Calculated properties

## α-cristobalite SiO2(101) surface with 4.9 single silanol groups per nm², O atom (in C4H10AlO4; bonded to C and Al; accepting an H bond from O) of the adsorbed product of the step O-AlMe(OiPr)* + O3 → O-Al(OiPr)(OOOMe)* (earlier: AlMe2(OiPr) monomer binds at O-H and loses Me as CH4), adsorption density 0.61 nm⁻²
r2SCAN+rVV10 results
remark: the product may have lower forms
r(O-C): 1.44 Å
r(O-Al): 1.72 Å
hydrogen-bond distance to the H of the donor O–H group: 1.58 Å
perpendicular height above the outermost heavy atom of the adsorbate-free substrate: 1.3 Å